First-principles data

With B3LYP, we obtain for In4NP2As (space group No. 25) a calculated bandgap energy of 0.61 eV.
Experimentally, unstrained SnS (herzenbergite, Pnma) has a band gap of 1.1 eV (indirect). Calculations on alpha-SnS (+3% biaxial strain in the (001) plane) with hybrid DFT (HSE06) yield a calculated bandgap energy of 1.54 eV.
With r2SCAN+D3(BJ), we obtain for AgPS (space group No. 62) a calculated bandgap energy of 0.31 eV.
With hybrid DFT (HSE06), we obtain for CaAg2Ge2 (space group No. 139) (+2% uniaxial strain along [110], other dimensions held) a calculated bandgap energy of 0.00 eV.
Calculations on PTaO4 (space group No. 38) with WC yield a calculated bandgap energy of 1.31 eV.
As measured, unstrained ScN (Fm-3m) has a band gap of 0.9 eV. With optB88-vdW, we obtain for rock-salt ScN (+3% biaxial strain in the (110) plane) a calculated bandgap energy of 0.00 eV.
Calculations on ordered Sc0.5Al0.5N (space group No. 156) (-1% biaxial strain in the (11-20) plane) with hybrid DFT (HSE06) yield a calculated bandgap energy of 4.50 eV.
Calculations on La2Ru3Co (space group No. 166) with PBEsol+DMFT yield a calculated bandgap energy of 0.00 eV.
With DFT (LDA), we obtain for ordered Sn0.375Ge0.25Si0.375 (space group No. 156) a calculated bandgap energy of 0.00 eV.
Calculations on TaNbNi2Ga2 (space group No. 115) with PBE0-1/3 yield a calculated bandgap energy of 1.01 eV.
With N12, we obtain for Cd2Hg3STe4 (space group No. 8) (-1.6% uniaxial strain along [010]) a calculated bandgap energy of 0.00 eV.
Calculations on SrN3F (space group P21/m) with hybrid DFT (HSE06) yield a calculated bandgap energy of 5.70 eV.